DFT results

We ran optB88-vdW on V6AsP (space group Pm-3) (remark: doubtful: it includes the strain energy of another functional's geometry) and found that its mixing enthalpy with respect to Pm-3n V3P and Pm-3n V3As is 6.289 meV/atom.